[r²SCAN+rVV10] Si(001)-(2×1):H, reaction GeCl4(g) + H* → GeCl3* + HCl(g) (exchange with a surface group; the two bonds swap partners) at a surface Si atom, 2.36 nm² cell: transition-state interatomic distance of the Ge–Si bond made in the reaction = 2.91 Å, transition-state interatomic distance of the Cl–H bond made in the reaction = 2.04 Å, d(Ge–Cl) at the TS (bond cleaved) = 3.02 Å, d(Si–H) at the TS (bond cleaved) = 1.78 Å, lower bound on the magnitude of the imaginary frequency at the transition state = 521 cm^-1
[PBE0-D3(BJ)//ωB97X-D3(BJ)] the gas-phase ligand exchange AlCl3 + SiH(CH3)3 → AlHCl2 + SiCl(CH3)3 (remark: not checked against measurements): ΔHr(T = 298 K) = 29.6 kJ/mol
[HISS] O vacancy with added 2 H near the interface of orthorhombic Hf0.5Zr0.5O2(100) on amorphous SiO2, 0.7 Å into the orthorhombic Hf0.5Zr0.5O2 from interface 1 (remark: one site in one model; shallow levels aren't counted; the passivant doesn't stay bonded at the defect; its depth differs with its charge): favored charge state at EF = EV of orthorhombic Hf0.5Zr0.5O2 = 4 e, stable charge state with the Fermi level at the CBM of orthorhombic Hf0.5Zr0.5O2 = 0.00 e
[r²SCAN+rVV10] Ce-doped t-ZrO2 (P42/nmc, 12.5% Ce on cation sites), clamped to the polar phase's (001) plane at 0% biaxial strain, in its own lowest orientation, one quasi-random Zr28Ce4O64 cell: Q_Bader(Ce), mean = 2.41 e, Q_Bader(Zr), mean = 2.69 e, Q_Bader(O), mean = -1.33 e